1. monoclinic Zr2Ni6Rh (110) surface (space group C2/m): DFT (r2SCAN) E_surf 2.36 J/m^2
2. hexagonal GdGa2 (11-20) surface (space group P6/mmm): DFT (r2SCAN) E_surf 1.40 J/m^2
3. monoclinic V8GaC4 (100) surface (space group C2/m): r²SCAN+rVV10 E_surf 2.99 J/m^2
4. tetragonal Cd3GeAs2S2 (110) surface (space group P-4m2): DFT (r2SCAN) E_surf 0.54 J/m^2
5. orthorhombic TaMnSi (013) surface (space group Pnma): DFT (r2SCAN) E_surf 2.61 J/m^2
6. monoclinic HgBe2Te3 (22-1) surface (space group Cc): r²SCAN+rVV10 E_surf 0.54 J/m^2
7. cubic Na3Ca2Th3F18 (211) surface (space group I-43m): r²SCAN+rVV10 (remark: perhaps lowered by a distortion) E_surf 0.67 J/m^2
8. monoclinic Se7S2 (201) surface (space group C2): r²SCAN+rVV10 E_surf 0.21 J/m^2
9. Sc4Ir7As6 (space group Im-3m), (111) surface: DFT (r2SCAN) E_surf 1.10 J/m^2
10. SnGe4Si3 (space group P-43m), (311) surface: DFT (r2SCAN) (remark: may be polar) E_surf 1.10 J/m^2
11. monoclinic Rb2Ta2MoTeO12 (20-1) surface (space group C2): DFT (r2SCAN) E_surf 0.94 J/m^2
12. cubic Nb5Ru3 (321) surface (space group Im-3m): DFT (r2SCAN) E_surf 2.59 J/m^2
13. PbSeO4 (space group I41/amd), (100) surface: r²SCAN+rVV10 E_surf 0.34 J/m^2
14. triclinic Mg13InTe7Se7 (010) surface (space group P1): DFT (r2SCAN) E_surf 0.48 J/m^2
15. tetragonal Fe4Co5 (301) surface (space group I4/mmm): DFT (r2SCAN) E_surf 2.60 J/m^2
16. Ca6HgSn2Te9 (space group P-31m), (2-1-12) surface: DFT (r2SCAN) E_surf 0.29 J/m^2
17. In5Al7S18 (space group P1), (001) surface: DFT (r2SCAN) (remark: may be polar) E_surf 0.57 J/m^2
18. LiSbSe2 (space group Fd-3m), (100) surface: r²SCAN+rVV10 E_surf 0.37 J/m^2
19. trigonal BaZr27Bi18N18 (0001) surface (space group P3m1): DFT (r2SCAN) E_surf 0.17 J/m^2
20. BaAu2Sn (space group P63/mmc), (10-13) surface: DFT (r2SCAN) (remark: perhaps lowered by a distortion) E_surf 0.57 J/m^2
21. GaSCl (space group P3m1), (11-20) surface: r²SCAN+rVV10 E_surf 0.48 J/m^2
22. monoclinic ordered Hf0.5Ti0.5O2 (11-1) surface (space group C2): DFT (r2SCAN) E_surf 0.97 J/m^2
23. hexagonal AuMoN2 (10-13) surface (space group P63/mmc): DFT (PBEsol) E_surf 2.06 J/m^2
24. GeSi3O8 (space group Cc), (021) surface: DFT (r2SCAN) (remark: may be polar) E_surf 1.90 J/m^2
25. Zn3SbTe2 (space group Cmc21), (011) surface: r²SCAN+rVV10 E_surf 0.41 J/m^2
26. Zr6RuO (space group P-1), (213) surface: DFT (r2SCAN) E_surf 1.88 J/m^2
27. orthorhombic HfTa3Si2 (201) surface (space group Cmmm): DFT (r2SCAN) E_surf 2.71 J/m^2
28. cubic Zr7Co4As8 (311) surface (space group F-43m), treated as non-magnetic: DFT (r2SCAN) (remark: may be polar) E_surf 1.61 J/m^2
29. cubic Pt3Ga3Ge4 (111) surface (space group Im-3m): DFT (r2SCAN) E_surf 0.65 J/m^2
30. wurtzite GaN (10-10) surface: DFT (r2SCAN) E_surf 1.87 J/m^2
31. Lu2OsAl3 (space group R-3m), (21-31) surface: DFT (r2SCAN) E_surf 1.64 J/m^2
32. Mg2HgSe3 (space group Cc), (010) surface: r²SCAN+rVV10 E_surf 0.47 J/m^2